Computed values

α-Al2O3, interstitial cobalt atom (Co(i)), energetically preferred configuration in each charge state / r2SCAN meta-GGA (remark: the supercell may bias an open shell's anisotropy; not checked against measurements) / slope of the formation energy with tensile biaxial strain in the (001) plane (charge +2, Fermi level at the valence band top): -8 meV/% / slope of the formation energy with tensile strain under uniaxial stress along [100] (charge +2, Fermi level at the valence band top): -3 meV/%
monoclinic ZrO2 (P2_1/c), sulfur substituting for oxygen (S(O)), energetically preferred configuration in each charge state / HSE06 hybrid DFT (remark: the supercell may bias an open shell's anisotropy; not checked against measurements) / slope of the formation energy with tensile biaxial strain in the (001) plane (charge -1, Fermi level at the valence band top): -324 meV/% / slope of the formation energy with tensile strain under uniaxial stress along [100] (charge -1, Fermi level at the valence band top): -52 meV/%